Simulation summary

We ran DFT (r2SCAN) on AgAuS4Y2 (space group Pm) (remark: doubtful: the cell and its end members may not have kept one structure) and found that its mixing energy relative to YAgS2 and YAuS2 in the P2/m structure is 2.383 meV/atom.